crystal  symmetry  case  method  remark  result  observed
beta-diniobium carbide  -  (10-10) surface plane, 10.9 Å film  r2SCAN  -  average nearest-neighbour interatomic distance 2.134 Å; height difference between the highest and lowest nuclei in the film 9.252 Å; smallest interatomic separation 2.028 Å  -
TlCr5S8  C2/m  neutral S vacancy (site 3 of 4), 28-atom cell  r2SCAN  not the ground state  cell spin magnetic moment 32 μ_B; highest spin magnetic moment among all atomic sites 3.272 μ_B  -
tetragonal HfZrMo  I4mm  -  HSE06  -  DOS near EF (about ±0.2 eV) 1.127 states/eV per atom; average Fermi velocity 3.688 10⁵ m/s  -
cubic ordered K1.75Li0.25O  P-43m  -  HSE06  -  theoretical bandgap 3.1 eV  -
YPdZn  P-62m  (10-10) surface, 6.2 Å film  r2SCAN+D3(BJ)  -  electron work function 3.2 eV  -
monoclinic WSnS2Te2  Cm  -  LDA  -  DOS near EF (about ±0.2 eV) 0.362 states/eV per atom  -
wurtzite-stannite Ag2ZnGeS4  -  -  r2SCAN  -  a 7.451 Å; unit cell dimension b 7.088 Å; lattice parameter c 6.503 Å  -
monoclinic In2Al6As6BiSb  Cm  -  OFR2  doubtful: it includes the strain energy of another functional's geometry  formation energy from the elements -0.3 eV/atom  -
GeSi3  Pmmn  (100) surface, 9.7 Å film, hydrogen-capped  r2SCAN  -  ionisation energy 4.7 eV  -
tetragonal HfNbPd  P4/nmm  (100) surface plane, 5.1 Å film  PBEsol  -  theoretical bandgap 0.0 eV  -
monoclinic WAlO4  C2/m  Pb incorporated on the Al sublattice (Pb_Al), 1 in 6  LDA  doubtful: it includes the strain energy of another functional's geometry  substitution energy E_sub 8.3 eV  -
Ba4PtP  C2/c  (001) surface, 9.5 Å film  PBEsol  -  electron work function 2.4 eV  -
tetragonal Sr2MgAu4Si3  P-4m2  -  HSE06  -  DOS near EF (about ±0.4 eV) 0.312 states/eV per atom  -
Hf2Au3Cu  P4mm  (110) surface, 9.8 Å film  r2SCAN+rVV10  -  electron work function 4.5 eV  -
VSn2Se6  R-3  -  r2SCAN+rVV10  -  theoretical bandgap 0.0 eV  -
monoclinic AsSBr  P2_1/m  Zn incorporated on the As sublattice (Zn_As), 1 in 8  r2SCAN+D3(BJ)  -  theoretical largest eigenvalue gap in the neighborhood of the Fermi level 1.612 eV; theoretical energy of the lowest unoccupied state relative to the highest occupied state 0.000 eV  undoped AsSBr (phase not stated): band gap 2.5 eV (temperature dependence of conductivity)